Computed values

NaFe4N4 (space group R-3m) was studied in r2SCAN, where its formation energy equals -0.14 eV per atom.